KOsCl6 (C2/c) / r²SCAN+rVV10 / distance to the next valence band of its spin 0.00 eV
Li₂O₂ (C2/m) / DFT (r2SCAN) / electron mass (at 29° from the normal to the ab plane) 0.44 m_e / electron mass (along b) 3.8 m_e / electron mass (at 29° from a) 4.2 m_e
Ba₂CdPuS₅ (Cmc2₁) / r²SCAN+rVV10 / nearest neighbours (Cd–S) 2.44 Å / nearest neighbours (Pu–S) 2.62 Å / nearest neighbours (Ba–S) 3.08 Å
LaNi₄Au₈ (I4/mmm) / DFT (r2SCAN) / electrons per atom (filled shells, La 5d) 2.2 / band centre from the Fermi level (filled shells, La 5d) -3.66 eV / electrons per atom (filled shells, La 4f) 0.2 / band centre from the Fermi level (filled shells, La 4f) -2.66 eV / electrons per atom (filled shells, Ni 3d) 8.9 / band centre from the Fermi level (filled shells, Ni 3d) -1.30 eV
IrPdGe₂ (P2₁/m) / DFT (r2SCAN) / reflectance (450 nm) 47 % / reflectance (550 nm) 47 % / reflectance (633 nm) 45 % / reflectance (650 nm) 45 %
K₂PdI₄ (I4/mmm) / r²SCAN+rVV10 / electrons per atom (filled shells, K 3p) 6.0 / band centre from the valence band top (filled shells, K 3p) -13.13 eV / electrons per atom (filled shells, Pd 4d) 9.2 / band centre from the valence band top (filled shells, Pd 4d) -1.81 eV / electrons per atom (filled shells, I 5p) 5.4 / band centre from the valence band top (filled shells, I 5p) -1.75 eV
SrLaRu₂O₆ (Pmn2₁) / DFT (r2SCAN) / states at the Fermi level 0.34 per eV per atom
C₄H₁₂Cl₃CuN₂ (C2/c) / r²SCAN+rVV10 / mean Bader basin volume (N) 10.2 Å³ / mean Bader basin volume (H) 4.6 Å³ / mean Bader basin volume (Cu) 16.6 Å³ / mean Bader basin volume (C) 7.7 Å³ / mean Bader basin volume (Cl) 31.1 Å³
K₂NbSi₆O₁₅ (P1̄) / DFT (r2SCAN) / quadrupole coupling size (Nb) 58.7 MHz / highest NQR line (Nb) 9.65 MHz
Ca₂Rh₅InB₂ (P4/mbm) / DFT (r2SCAN) / electrons per atom (filled shells, B 2p) 2.4 / band centre from the Fermi level (filled shells, B 2p) -4.06 eV
Sc₅Pd₉Si₇ (P6̄) / DFT (r2SCAN) / mean interband ε2 from 800 to 2500 nm 33
CaRuAs₂ (P4/nmm) / DFT (r2SCAN) / wavelength (dip in reflectance) 460 nm / reflectance (dip in reflectance) 42 %